Computed values

[BEEF-vdW on rev-vdW-DF2 geometries] unmodified copper (111), ordered monolayer of the carboxylic acid C19H38O2 (R-COOH → RCOO* + ½ H2, R = octadecyl), molecular coverage 5.21 nm⁻², 2 per periodic cell (remark: this kind of calculation missed its lab check; such changes were mostly too negative): work function difference (coated minus uncoated) = -0.84 eV
[BEEF-vdW on rev-vdW-DF2 geometries] clean TiN(100) surface, ordered monolayer of the phosphonic acid C8H19O3P (R-PO(OH)2 → RPO3* + H2, R = octyl), molecular coverage 4.48 nm⁻², 2 per periodic cell (remark: this kind of calculation missed its lab check; such changes were mostly too negative): work function difference (coated minus uncoated) = 1.97 eV